DFT results

Formula	Symmetry	System	Method	Result
ZrSCl	Pmmn, No. 59	-	r2SCAN+rVV10, for the best-conducting or the mean polarisation	lowest plasmon resonance energy (max-conductivity or avg. polarization) 2.44 eV
BaTl2Bi	Fm-3m, No. 225	-	DFT (PBEsol)	average volume per atom 32.1 Å³/atom
Mo2OsB2	Pnnm, No. 58	-	PBEsol, quasi-harmonic to first order	mean linear CTE (300–1000 K, PBEsol) 7.2 ppm/K; direction-averaged linear CTE at 300 K from PBEsol 6.3 ppm/K; thermodynamic Gruneisen parameter γ_th from PBEsol at T = 300 K 2.08; thermal pressure coefficient αK_T at 300 K (PBEsol) 6.30 MPa/K
ZrCl4	P21/c, No. 14	-	r2SCAN, of the electrons alone	birefringence Δn 0.056; n 1.898
KBH4	P3m1, No. 156	start: r²SCAN	G0W0 from r2SCAN	smallest direct energy gap from single-shot GW with r²SCAN orbitals and eigenvalues 9.75 eV; lowest direct bandgap relative to the fundamental bandgap (one-shot GW from r2SCAN) 0.26 eV
Cs2CaSnS4	I-42m, No. 121	-	r2SCAN meta-GGA	largest e_33 over all crystal orientations 0.34 C/m2; hydrostatic charge constant (d_h) 0.0 pC/N; maximum electromechanical coupling coefficient k_t² 6.4 %; largest squared coupling factor of the thickness-shear mode 23.9 %; maximum effective transverse piezoelectric coefficient e31,f 0.61 C/m2; maximum energy harvesting figure of merit e31,f²/ε 5.3 GPa
AlPO4	Cmcm, No. 63	-	r2SCAN meta-GGA	TD-DFT reflectivity R at λ = 58.4 nm 17.8 %; TD-DFT reflectivity R at λ = 30.4 nm 1.22 %; TD-DFT optical penetration depth δ_p at λ = 58.4 nm 5.3 nm; TD-DFT optical penetration depth δ_p at λ = 30.4 nm 19.6 nm
Cs2AgSbBr6	P-3m1	-	HSE06 hybrid DFT	calculated min. direct gap 3.38 eV